Calculated properties

Q: What does SCAN give for the titanium silver boride TiAgB [#63] (ε_biax = +2.4% in the (100) plane)?
A: The density of states within about 0.2 eV of the Fermi energy is 0.437 states/eV per atom.

Q: What does r²SCAN+D3(BJ) give for the indium aluminum telluride InAlTe₃ [#11] (remark: without LO-TO splitting)?
A: The highest Γ-point phonon frequency is 398 cm^-1.

Task: estimate the PBEsol result for intermetallic TaVMoCu [#216].
Answer: calculated electronic band gap 0.00 eV

Q: What does HSE06 give for CaYIr2Al [C2]?
A: The V/N is 20.1 A^3/atom.

Task: estimate the TPSS result for the cesium magnesium titanium telluride Cs₂MgTiTe₄ [#121].
Answer: heat of formation -0.92 eV per atom

Task: estimate the PBEsol result for intermetallic EuCa₃Zn₂ [#99].
Answer: B_0 27 GPa

Q: What does rVV10 give for TaV2S5Se [P3m1] (remark: without LO-TO splitting)?
A: The highest Γ-point phonon frequency is 384 cm^-1.

Q: What does HSE06 give for Cu₂InAlTeSe₃ [#1]?
A: The V/N is 24.7 A^3/atom.

Task: estimate the r²SCAN result for delta′-Ti2N [I41/amd] (-1% biaxial strain in the (001) plane).
Answer: unit-cell parameter a 4.087 Å, c-axis length 8.905 Å, mass density 4.900 g/cm^3, mean nearest-neighbour distance 2.051 Å, d_min(N–first shell) 2.051 Å and first-shell N bond distance (max.) 2.055 Å
Measurements on unstrained Ti2N (P42/mnm) find a density of 4.91 g/cm³ (X-ray density). Measurements on unstrained Ti2N (α, tetragonal, I41/amd) find a = 4.14, c = 8.805 Å.

Q: What does HSE06 give for intermetallic Co₂Pt₈ZnCd [#139] (external pressure of 5 GPa)?
A: The V/N is 14.6 A^3/atom.

Q: What does r²SCAN+rVV10 give for BeZnSeTe [#160]?
A: The calculated electronic band gap is 1.61 eV.

Task: estimate the PBEsol result for the zinc cadmium sulfide ZnCd₃S₄ [#215].
Answer: linear birefringence (e-ray index minus o-ray index) 0.000